DFT results

Task: estimate the HSE06 result for interstitial Ar (Arᵢ) in cubic gallium phosphide.
Answer: closest argon–gallium distance, charge state +2 2.43 Å and closest argon–gallium distance, charge state 0 2.53 Å